Computed values

Crystal	Space group	Case	Theory	Remark	Result
NH₂/NH-terminated amorphous Si₃N₄ (4.3 NH₂/nm², 4.3 NH/nm²)	-	reaction [C5H7O2]* + Mo(PhEt)2 → [C5H7O2]Mo(PhEt)* + PhEt (Mo(PhEt)2 = bis(ethylbenzene)molybdenum) at a full inhibitor layer of acetylacetone (enol) (bound by Hacac + NH2* → C5H7O2* + NH3; 3.4 per nm²), slab cell with a surface area of 1.16 nm²	optB88-vdW//r²SCAN+rVV10	not checked against measurements; its edge-sharing tetrahedra may be unusually reactive; its electronic state is in doubt; one patch of a glass that a learned potential made; the slab has a lower form	reaction energy from the separated reactants to the separated products 1.06 eV
reaction Mo(N(CH3)2)(NH3)* → Mo(N(CH3)2)(NH2)* + H* on Mo/N-terminated β-Mo2N(001)	-	-	r²SCAN+rVV10//rev-vdW-DF2	this method puts whole depositions too far uphill	ΔE of reaction with adsorbates at infinite separation -1.11 eV
a-SiO₂ slab with 4.1 surface OH per nm²	-	reaction [C4H12NSi]* + Ru(C6H6)(chd) → [C4H12NSi]Ru(C6H6)* + chd (Ru(C6H6)(chd) = (benzene)(1,3-cyclohexadiene)ruthenium) at a full inhibitor layer of bis(dimethylamino)dimethylsilane (bound by SiMe2(NMe2)2 + H* → SiC4H12N* + C2H7N; 2.1 per nm²), less one molecule per cell,, lateral cell area 1.45 nm², under 10 Pa of gas	transition-state theory on r²SCAN+rVV10	not checked against measurements; a spectator ligand has slipped on or left its metal; an unconfirmed saddle; one patch of a glass that a learned potential made; the reference layer relaxed to a lower form; the slab has a lower form; with estimated vibrations	log10 of the attempt frequency for reaction from the adsorbed state in s⁻¹ at 250 °C 12.5; log10 of the forward rate constant from the adsorbed state (s⁻¹) at 250 °C -12.4
baddeleyite-type HfO₂	-	pair made of substitutional titanium on the hafnium site and an oxygen vacancy, charge -1, spin 1/2, on the O site with 3 Hf at a mean 2.08 Å, about C1 symmetry, nucleus: Hf with 7 O at 2.05 to 2.24 Å, 3.55 Å from the atom with the most spin	PBEsol on HSE06 geometries	hardly checked against measurements for such a metal; the isotropic part lacks core polarization	¹⁷⁷Hf isotropic hyperfine parameter a_iso 7.93 MHz; ¹⁷⁷Hf dipolar HFC A_dip (A∥ = A_iso + 2A_dip) -0.22 MHz
TiN	Fm-3m	fully relaxed (001)[110] shear deformation	r2SCAN	-	relative volume change at 21% shear strain 0.4 %; relative volume change at 24.5% shear strain 0.8 %; relative volume change at 28% shear strain 1.5 %; relative volume change at 31.5% shear strain 2.5 %
an O vacancy with added H near the interface of amorphous HfO2 on amorphous SiO2	-	1.2 Å into the amorphous HfO2 from interface 1	r2SCAN	one site in one model; includes a wider rearrangement of the stack; its rebonding leaves an atom further out short of a bond; its depth differs with its charge; not checked against measurements	energy required to remove the H atom to a free atom, with the Fermi level at the CBM of amorphous HfO₂ 3.58 eV
N vacancy with added O near the interface of SiO2 on the polar faces of GaN	-	in the GaN, 1.3 Å away from interface 1 with SiO₂, gallium face (0001)	HSE06	one site in one model; the defect moves or rebonds away from this site; includes a wider rearrangement of the stack; its rebonding leaves an atom further out short of a bond; not checked against measurements	binding energy with respect to free atomic oxygen (positive if favorable) for a Fermi level at the GaN valence band edge 3.38 eV; O binding energy Eb (free-atom reference, positive if bound, EF at GaN midgap) 6.59 eV
isolated neutral Se–Br diatomic system	-	lowest-energy state found, ratio of the interatomic potential to the unscreened nuclear repulsion	scalar-relativistic r²SCAN	not checked against measurements	screening function φ(0.3 Å) 0.135; screening function φ(0.35 Å) 0.106; screening function φ(0.4 Å) 0.0844; screening function φ(0.45 Å) 0.0677; screening function φ(0.5 Å) 0.0551; screening function φ(0.6 Å) 0.0377
surface step Ir(CH₂CHCH₂)₃* + O* → Ir(CH₂CHCH₂)₂(CH₂CCH₂)* + OH* on the (111) face of iridium	-	-	rev-vdW-DF2	this method missed its lab check; a lower path, on which other bonds change too, may exist	energy barrier measured from the isolated adsorbed reactants 1.10 eV
LaCoSi3	I4mm	r2SCAN structure	LAK + Boltzmann transport with a constant mean free path	the same calculation in r2SCAN missed its lab check	ordinary low-field Hall coefficient RH for B ∥ a at 295 K (negative for electrons) 1.24 ×10⁻¹⁰ m³/C; ordinary weak-field Hall coefficient at 295 K with the field along the c axis (negative for electron-like carriers) 0.380 ×10⁻¹⁰ m³/C; directionally averaged low-field Hall coefficient R0 at T = 295 K 0.952 ×10⁻¹⁰ m³/C
a-Al₂O₃ slab with 7.2 surface OH per nm²	-	reaction O-H* + Ru(EtCp)2 → O-Ru(EtCp)* + EtCpH (Ru(EtCp)2 = bis(ethylcyclopentadienyl)ruthenium) at a full inhibitor layer of bis(dimethylamino)dimethylsilane (bound by SiMe2(NMe2)2 + H* → SiC4H12N* + C2H7N; 1.8 per nm²), lateral cell area 1.11 nm², under 10 Pa of gas	transition-state theory on rev-vdW-DF2//r²SCAN+rVV10	not checked against measurements; one patch of a glass that a learned potential made; the slab has a lower form; with estimated vibrations	Arrhenius parameter Ea for the rate constant from the adsorbed state at 250 °C 3.39 eV; log10 of the forward rate constant from the adsorbed state (s⁻¹) at 250 °C -20.8; log10(k_−1/s⁻¹) for the reverse step at 250 °C 10.1; log10 of the reaction probability at 250 °C -33.8
gas-phase dissociation ZrEtCl → ZrEt + Cl	-	-	ωB97M-V//ωB97X-D3(BJ)	not checked against measurements; a ground state's spin is unsure	bond dissociation energy at 0 K 5.27 eV
an isolated pair of neutral Fe atoms	-	lowest electronic state found, classical scattering by the repulsive part of the potential, by centre-of-mass energy	scalar-relativistic CCSD(T)	not checked against measurements; less sure, as one determinant describes the pair poorly	σMT(E = 100 eV) 2.91 Å²; σMT(E = 300 eV) 1.84 Å²; σMT(E = 1000 eV) 1.02 Å²; σMT(E = 3000 eV) 0.541 Å²
OH⁻ formation from gaseous Rh(OH)₃ by electron-induced ion-pair dissociation, leaving Rh(OH)₂⁺	-	-	CCSD(T)//ωB97X-D3(BJ)	not checked against measurements; some of this molecule's thresholds have a large triples correction; a ground state's spin is unsure	minimum energy thermochemically required for the reaction at 0 K 10.12 eV
clean Si-Co-Si trilayer-terminated CoSi₂(111)	-	F atom (bonded to C) of intact adsorbed CF, at a coverage of 0.91/nm²	RPBE ΔSCF on r²SCAN+rVV10 geometries	its lab check passed, but had no case like this; at best metastable, as a reacted form is lower; a bond of the surface opens	F 1s core-level binding energy relative to EF (calibrated against one experimental peak) 684.88 eV
the gas-phase reaction Zr(NEtMe)4 → ZrH(NEtMe)3 + MeN=CHMe	-	-	ωB97M-V//PBE0-D3(BJ)	not checked against measurements; the saddle lies below the separated products	Δ‡H at 298 K (one step) 151.3 kJ mol⁻¹; activation Gibbs energy ΔG‡ at 298 K and 1 bar for a single step 156 kJ mol⁻¹; activation Gibbs energy ΔG‡ at 500 K and 1 bar for a single step 158 kJ mol⁻¹; activation Gibbs energy ΔG‡ at 700 K and 1 bar for a single step 160 kJ mol⁻¹
4H-SiC	P6₃mc	pair made of a silicon-on-carbon antisite and a fluorine interstitial, 4H polytype, charge state +1, point group Cs	r2SCAN	-	average distance between the defect F atom and 2 neighboring Si atoms 1.656 angstrom; minimum Si-F bond distance at the defect site 1.642 angstrom; total spin magnetic moment 0 Bohr magnetons
amorphous In-Ga-Zn oxide (In:Ga:Zn = 2:2:1)	-	O atom (bonded to 3 In and 1 Ga at 1.96 to 2.22 Å), defect-free, quenched sample 7	r²SCAN with semicore states	such values missed their lab check; a learned potential made the glass; the sign means little, as η is near 1	¹⁷O C_Q 1.94 MHz
vdW heterojunction of 1L SnSe₂ on 1L ZrSe₂ with antiparallel AbC-BaC stacking order	-	atomic planes listed from the bottom, A/B/C for anions, layers strained to share one in-plane unit cell	rev-vdW-DF2	not checked against measurements	VB edge position relative to E_vac on the upper side -5.890 eV; CBM energy referenced to the top-surface vacuum level -5.488 eV
clean Si(001)-2×1	-	band of the Si-H stretch of SiH bonded to two Cl and Ge (one mode per cell) at the reacting site after the step SiH2Cl2(g) → SiHCl2* + H* (at the two atoms of one dimer (bare Si and bare Ge)), 2.4 nm² cell	r²SCAN+rVV10	not checked against measurements; this method's intensities are noisy on Si and Ge, and weak ones by twofold or more; the product may have lower forms	per-cell infrared absorption intensity for light polarized normal to the surface 0.3 km/mol
W(CH2) adsorbed on W(110)	-	-	r²SCAN+rVV10//rev-vdW-DF2	the same calculation in rev-vdW-DF2 missed its lab check	formation energy referenced to solid W and gas-phase CH₄ and H₂ 1.74 eV
Si dangling bond back-bonded to two Si and one O near the HfSiO₄/Si(001) interface	-	bottom interface Si(001)/HfSiO₄, no. 2, 0.6 Å on the Si side	HISS	one site in one model; shallow levels aren't counted	charge state of lowest formation energy with EF at the silicon valence band edge 1 e; stable charge state at the Si CBM 0.00 e
ScSi	Cmcm	Sc excess of 0.2 at.%	PBEsol + dilute-defect thermodynamics	the same calculation in r2SCAN missed its lab check on diffusion in compounds	effective activation energy for Sc vacancy-mediated diffusion along the a axis at 300 °C (formation + migration) 6.23 eV; Ea = E_f + Em for diffusion along [100] mediated by Sc antisite-vacancy pairs at 300 °C, effective value 3.36 eV; apparent activation energy of a-axis diffusion by the Sc interstitial mechanism at 300 °C, including defect formation and migration 4.54 eV; apparent activation energy of a-axis diffusion by the Si interstitial mechanism at 300 °C, including defect formation and migration 6.30 eV
CH₃CNHCH₂ on Ru(0001)	-	-	RPBE//rev-vdW-DF2	the same calculation in rev-vdW-DF2 missed its lab check	formation energy referenced to gas-phase CH₄, NH₃ and H₂ 3.91 eV
Cu	Fm-3m	foreign Al atom on the (100) crystal face, (9 -1 1) vicinal slab, no reconstruction, steps ∥ [011], terraces 11.4 Å across, 1 Al/7.6 Å of step, Al-for-Cu substitution in the surface layer at the step foot	PBEsol	converged only to about 0.04 eV	ΔΦ relative to the clean surface 0.01 eV
V_O in a-In-Zn-O (In:Zn = 1:1)	-	N = 162 atoms, sample 6, EF − E_CBM = 0, with respect to ½O₂	HSE06 (relaxed in HSE06)	a learned potential made the glass; not checked against measurements	sum of the lowest formation energy and the long-range migration barrier, charge +2 3.20 eV
wurtzite AlN with In on 16.7% of the cation sites, with the dopants filling whole columns along c	-	stress-free, Al40In8N48 cell, uniform polarization reversal through the layered hexagonal structure	r²SCAN+rVV10	-	mean anion displacement relative to the cations 1.205 angstrom; Z* of an anion averaged over its travel -2.97 e
complex of WF₆ with atomic hydrogen that precedes the gas-phase abstraction yielding WF₅ and HF	-	doublet state	PBE0-D3(BJ)//ωB97X-D3(BJ)	not checked against measurements; strong spin-orbit coupling is left out	relative enthalpy at 298 K (vs. separated reactants) 0.0 kJ mol⁻¹
reaction Mo((CH3)3CN)* → Mo(CH3C(CH2)(CH3)N)* + H* on Mo(111)	-	-	harmonic transition-state theory on optB88-vdW//rev-vdW-DF2	the same calculation in rev-vdW-DF2 missed its lab check on barriers	log10 of the forward rate constant in s⁻¹ at 200 °C 4.9; log10 of the forward rate constant in s⁻¹ at 300 °C 6.2; log10 of the forward rate constant in s⁻¹ at 400 °C 7.2; log10 of the site-normalized backward rate constant in s⁻¹ at unit coverages, 300 °C 5.0
ZnO(10-10) (wurtzite, P6_3mc, clean surface)	-	etch step CF4(g) → CF3 (on 1 O) + F (on 2 Zn) (CF4 breaking its C-F bond), 1.34 nm² slab model	r²SCAN+rVV10	charges from the smooth valence density	transition-state Bader charge summed over all atoms of the incoming gas -0.26 e; Σq_Bader (gas-derived atoms, products adsorbed) -0.24 e
gaseous CH4	-	name: methane	ωB97X-D3(BJ)	-	distance from the carbon centre to a ligand hydrogen atom 1.091 angstrom; θ(H–C–H) 109 degrees
L12-ordered CuAu₃	-	(110)-oriented single crystal, current direction [001], completely diffuse boundary scattering at the surfaces	r²SCAN + a Boltzmann size-effect model	not checked against measurements; its bulk resistivity comes from a calculation that missed its lab check	line resistivity at 295 K (5 nm CD, aspect ratio 1) 26.3 μΩ·cm; line resistivity at 295 K (10 nm CD, aspect ratio 1) 15.6 μΩ·cm; line resistivity at 295 K (20 nm CD, aspect ratio 1) 10.1 μΩ·cm